DFT results

bare Ru(10-10), (dimethylamino)trimethylsilane adsorbed, 0.92 nm² cell
functional: optB88-vdW//r²SCAN+rVV10
remark: not checked against measurements; its electronic state is in doubt; r2SCAN+rVV10's magnetism here may be an artefact
energy of molecular adsorption, with negative values meaning bound: -1.63 eV

parallel-stacked BN bilayer with the top-layer anions directly above the bottom-layer cations, ε_biaxial = -1%, registry given bottom first, anions in caps
functional: HSE06 on r²SCAN+rVV10 geometries
remark: not checked against measurements
electrostatic potential offset Δφ of the upper layer relative to the lower (averaged over atomic positions): 101.4 mV

rock-salt MgO with 8 Be for Mg in 16 formula units, lowest arrangement found, stress-free, space group P1, pseudocubic axes a ≤ b ≤ c
functional: LDA
remark: the same calculation in PBEsol on the r2SCAN+rVV10 structure missed its lab check; the rock-salt cell is probably only metastable; the rock-salt cell is far from its ideal form
ε∞,aa: 3.04
high-frequency dielectric constant along b: 3.01
optical dielectric constant along the c axis: 3.03

bare monoclinic HfO2(-111), surface Hf atom (bonded to 6 O, and to Cl of the adsorbate; 1.2 Å below the adsorbate-free surface's top heavy atom; one of 2 alike) beside the adsorbed product of the step HfCl3* → HfCl2* + Cl* (earlier: HfCl4 dissociates at its bond to Cl), coverage 0.76 per nm²
functional: r²SCAN on r²SCAN+rVV10 geometries
remark: the product may have lower forms
ground-state QTAIM charge of Hf: 2.62 e
final-state partial charge on Hf from Bader analysis, including the charge of the core hole: 2.75 e
range of initial-state Hf 4f7/2 core-level shifts among like atoms (max − min): 0.28 eV

Cu (Fm-3m, No. 225), B atoms randomly occupying interstitial sites, 2.9 defects per 100 lattice sites, static lattice, directionally averaged
functional: r²SCAN + Kubo-Greenwood on PBEsol geometries
remark: not checked against measurements
ρ_res: 12.4 micro-ohm cm
residual electrical resistivity normalized by defect concentration: 4.3 μΩ cm per % of sites

gaseous GaCl2(NH2)⁻, doublet, anion of: amidodichlorogallium
functional: ωB97X-D3(BJ)
zero-point energy correction: 0.728 eV
lowest harmonic vibrational frequency: 94 1/cm
highest harmonic frequency: 3614 1/cm

amorphous In-Ga-Zn-O (In:Ga:Zn = 3:1:2), In atom (with a share of the trapped electrons; neighbours O at 2.16, 2.17 and 2.18 Å; nearest metal Zn at 3.11 Å; 2.23 Å from the defect) at an O vacancy holding one H (charge -1; as H on metal; the missing O was bonded to 2 In and 1 Ga; nearest metals Ga at 1.8 Å, In at 2.2 Å, In at 2.4 Å, Ga at 3.4 Å and Zn at 3.5 Å)
functional: r2SCAN
remark: a learned potential made the glass; it may ionize in a larger cell; metals trap two of the electrons, and in HSE06 such forms are almost never as stable as charge +1
increase in s-electron count within the atomic sphere relative to the same atom without the defect: 0.25

gas-phase dissociation Mo(cod)(CO) → Mo(cod) + CO, cod: 1,5-cyclooctadiene
functional: ωB97M-V//ωB97X-D3(BJ)
remark: not checked against measurements
bond dissociation energy at 0 K: 1.39 eV

wurtzite GaN (P63mc), interstitial H, charge +1, atom: N with 1 H at 1.01 Å and 3 Ga at 1.95 Å, 1.0 Å from the defect
functional: r²SCAN ΔSCF
remark: such values missed their lab check
N 1s core-electron binding energy shift (ΔCEBE) relative to the pristine lattice: 1.32 eV
N 1s initial-state CLS vs. defect-free bulk: 0.93 eV
final-state contribution to the N 1s core-level shift relative to the perfect crystal: 0.39 eV

wurtzite AlN with Sc on 25% of the cation sites, (0001) film at +1% biaxial strain, one quasi-random Al36Sc12N48 cell
functional: PBEsol
remark: the same calculation in r2SCAN+rVV10 missed its lab check
ε∞ (E ⊥ c): 5.22
ε∞ parallel to c: 5.52

hydroxylated wurtzite ZnO(0001) with 5.6 bridging OH/nm², reaction O-H* + InEt3 → O-InEt2* + C2H6 (first ligand exchange), 1.08 nm² surface cell
functional: transition-state theory on HSE06-D3(BJ)//r²SCAN+rVV10
remark: r2SCAN+rVV10 missed its lab check on barriers; the polar slab has an unscreened field
log10(k/s⁻¹) from an intermediate at 100 °C: 1.9
log10(k/s⁻¹) from an intermediate at 200 °C: 4.1
log10(k/s⁻¹) from an intermediate at 300 °C: 5.6
log10(k/s⁻¹) from an intermediate at 400 °C: 6.6

the reaction Al(CH3)2F* → Al(CH3)F* + CH3* on W(110)
functional: rev-vdW-DF2
remark: this method puts whole depositions too far uphill; a bond is so stretched that an adsorbate may be little more than its pieces
reaction energy with each species adsorbed separately: -0.38 eV

wurtzite-type GaN containing Si at 6.25% of cation sites and charge-balancing cation vacancies at 2.08% of cation sites, zero stress, one Ga44Si3N48 special quasirandom structure (SQS), single-domain
functional: HSE06
remark: not checked against measurements
33 component of the piezoelectric stress tensor e: 0.79 C m⁻²
31 component of the piezoelectric stress tensor e: -0.40 C m⁻²
15 component of the piezoelectric stress tensor e: -0.30 C m⁻²
e31,f: -0.59 C m⁻²

Al(CH3)I* → Al(CH3)* + I* on Mo(110)
functional: harmonic transition-state theory on RPBE//rev-vdW-DF2
remark: an adsorbate has partly split; a pose with a barely broken bond is lower; an earlier saddle may be higher
log10 k_fwd (s⁻¹) at 200 °C: 13.0
log10 k_fwd (s⁻¹) at 300 °C: 13.0
log10 k_fwd (s⁻¹) at 400 °C: 13.0

amorphous In-Ga-Zn-O (In:Ga:Zn = 10:1:1), O atom (bonded to 4 In; 3.29 Å from the defect) at an O vacancy holding one H (charge -1; as H on metal; the missing O was bonded to 3 In and 1 Zn; nearest metals In at 1.7 Å, In at 2.0 Å, In at 2.3 Å, In at 3.5 Å and In at 3.9 Å)
functional: LAK on r²SCAN geometries
remark: such values missed their lab check; a learned potential made the glass; it may ionize in a larger cell; metals trap two of the electrons, and in HSE06 such forms are almost never as stable as charge +1
C_Q (e²qQ/h) of ¹⁷O: -2.34 MHz

bare Co(0001), ordered monolayer of the amine C6H7N (R-NH2 → RNH2*, R = phenyl), 3.17 molecules per nm², 1 per cell
functional: optB88-vdW on rev-vdW-DF2 geometries
remark: this kind of calculation missed its lab check; such changes were mostly too negative; noisy by about 0.05 eV
work function shift relative to the uncoated surface: -1.95 eV

a-Si3N4 with 4.3 NH2/nm² and 4.3 NH/nm², SiHCl3 adsorbed, 1.16 nm² supercell
functional: r²SCAN+rVV10
remark: includes a surface proton's move; one patch of a glass that a learned potential made; the slab has a lower form
shortest Si–N distance between the molecule and the surface (Si in the molecule, N in the surface): 1.71 angstrom
shortest Cl–H distance between the molecule and the surface (Cl in the molecule, H in the surface): 2.30 angstrom
Δd_max(Si–Cl)/d0 upon adsorption: 16 %
Q_Bader(adsorbate): -0.08 e

Ca2MgPt2 (Immm)
functional: r2SCAN
a: 4.2929 angstrom
cell parameter along the b axis: 5.8387 angstrom
lattice parameter c: 8.7651 angstrom

H2O2 adsorbed on OH-terminated amorphous Al2O3 (7.2 OH nm⁻²), associative (non-dissociative) adsorption at 0.90 nm⁻²
functional: RPBE-D3//r²SCAN+rVV10
remark: not checked against measurements; one small patch, and a learned potential made the glass; the surface is metastable, as it has a lower form
adsorption energy E_ads (negative = exothermic): -1.12 eV

N2 adsorbed on bare α-quartz SiO2(0001) with siloxane-bridge termination, associative (non-dissociative) adsorption at 0.70 nm⁻²
functional: RPBE-D3//r²SCAN+rVV10
remark: not checked against measurements
adsorption energy E_ads (negative = exothermic): -0.13 eV

amorphous In-Ga-Zn-O (In:Ga:Zn = 1:1:2), In atom (bonded to 6 O; to 5 O without the defect; 2.87 Å from the defect) at interstitial H (charge -1; as a hydroxyl; nearest metals Ga at 2.5 Å, Zn at 2.8 Å, In at 2.9 Å, Ga at 3.0 Å and Zn at 3.3 Å)
functional: r2SCAN
remark: not checked against measurements; a learned potential made the glass; metals trap two of the electrons, and in HSE06 such forms are almost never as stable as charge +1; includes a lasting rearrangement of the glass; without the cell's charged background, about 0.2 eV higher per unit of positive charge; with the core hole its sign may differ
In 1s binding energy shift without final-state effects, relative to the In average in the defect-free film: -0.09 eV
In 1s binding energy shift without final-state effects, relative to the same atom in the absence of the defect: 0.02 eV

a-InGaZnO4, Zn atom (bonded to 4 O; 2.53 Å from the defect) at interstitial H (charge -1; as a hydroxyl; nearest metals Zn at 2.3 Å, Zn at 2.5 Å, Zn at 2.6 Å, In at 2.7 Å and Ga at 3.3 Å)
functional: r2SCAN
remark: such values missed their lab check; a learned potential made the glass; it may ionize in a larger cell; metals trap two of the electrons, and in HSE06 such forms are almost never as stable as charge +1
nuclear quadrupole coupling constant C_Q of ⁶⁷Zn: -14.9 MHz
electric field gradient asymmetry parameter: 0.78

C2H5* → CH3CH* + H* on Ni(111)
functional: harmonic transition-state theory on r²SCAN+rVV10//rev-vdW-DF2
remark: the same calculation in rev-vdW-DF2 missed its lab check on barriers
log10 k_fwd (s⁻¹) at 200 °C: 8.8
log10 k_fwd (s⁻¹) at 300 °C: 9.6
log10 k_fwd (s⁻¹) at 400 °C: 10.1
log10 of the reverse rate constant in s⁻¹ at 300 °C, per site at unit coverages: 7.5

a-In2O3, O atom (bonded to 4 In; 3.37 Å from the defect) at interstitial H (charge +1; as a hydroxyl; nearest metals In at 2.6 Å, In at 2.8 Å, In at 2.9 Å, In at 3.2 Å and In at 3.3 Å)
functional: r2SCAN
remark: such values missed their lab check; a learned potential made the glass
C_Q (e²qQ/h) of ¹⁷O: -1.07 MHz
electric field gradient asymmetry parameter: 0.86

Pb substituting for S in free-standing monolayer 2H-MoS2
functional: HSE06
remark: such sites, shapes and spins missed their lab check
spin magnetic moment per supercell, charge state +2: 0.0 μB
nearest-neighbour Pb–S distance in charge state +2: 3.00 angstrom
QB(Pb) at q = +2: 0.92 e
spin magnetic moment per supercell, charge state +1: 1 μB
nearest-neighbour Pb–Mo distance in charge state +1: 3.15 angstrom
QB(Pb) at q = +1: 0.79 e

short-circuited metal-insulator-metal stack (metal: Ir(110), insulator: wurtzite Al0.67Sc0.33N(0001)), tFE = 8 cation layers, ordered alloy (minority-cation zigzag chains), Ir (fcc) strained to the FE, abrupt interfaces, single domain
functional: r²SCAN+rVV10
remark: not checked against measurements
principal strain ε_min of the electrode constrained to the film lattice (negative if compressive): -4.4 %
principal strain ε_max of the electrode constrained to the film lattice (negative if compressive): 3.6 %

gaseous c-C3F6, name: hexafluorocyclopropane
functional: B2GP-PLYP-D3(BJ)//ωB97X-D3(BJ)
ionization energy without geometry relaxation: 12.18 eV
electron affinity E(optimized neutral) − E(optimized anion): 0.27 eV

gas-phase reaction Co(dmp)3 → Co(dmp)2 + dmp, dmp: 3-dimethylaminopropyl
functional: PBE0-D3(BJ)
remark: not checked against measurements; a ground state's spin is unsure
reaction enthalpy for bond cleavage at 298 K: 102.5 kJ/mol
reaction entropy at 298 K and 1 bar: 241 J/(mol K)

V_O near the a-HfO2/a-SiO2 interface, 1.2 Å into the amorphous HfO2 from interface 1, total charge 0, reaction: the O vacancy + H2 → 2 H on its cations
functional: r²SCAN + harmonic transition-state theory
remark: one path at one site in one model; the H2 is bound to the site; only H's modes are counted; no tunnelling; not checked against measurements
factor by which the forward reaction is faster with hydrogen than with deuterium at 125 °C: 2.1
factor by which the forward reaction is faster with hydrogen than with deuterium at 400 °C: 1.9
KIE (kH/kD) of the reverse reaction at 125 °C: 1.8
KIE (kH/kD) of the reverse reaction at 400 °C: 1.5

gaseous AlCl(OEt)⁻, anion of: chloro(ethoxo)aluminium
functional: ωB97M-V//ωB97X-D3(BJ)
ground state multiplicity M: 1

zinc-blende Ge0.5Si0.5, interstitial B (B_i), modeled as ordered, q = +1 defects at 1E20/cm³, no phonon scattering by electrons or holes
functional: HSE06 (partly with r²SCAN force constants) + T-matrix and Boltzmann transport
remark: the same calculation in r2SCAN missed its lab check on dopants that give free carriers; from a small supercell, whose images affect the defect strongly; the real, disordered material conducts heat much less well
lattice thermal conductivity at 300 K with a boundary scattering length of 20 nm: 8.02 W/(m K)
lattice thermal conductivity at 300 K with a boundary scattering length of 100 nm: 17.5 W/(m K)
lattice thermal conductivity at 300 K with a boundary scattering length of 1000 nm: 40.8 W/(m K)

gas-phase dissociation GaMe2(dmae) → GaMe2 + dmae, dmae: 2-dimethylaminoethoxo
functional: ωB97M-V//ωB97X-D3(BJ)
remark: not checked against measurements
bond dissociation energy at 0 K: 4.71 eV